Simulation summary

Calculations on a nanosheet of AgSbGa2S5 (+2% biaxial strain in its plane) with PBEsol+D3(BJ) yield a mean in-plane stress (σ_xx + σ_yy)/2 (negative in compression) of 2.868 N/m.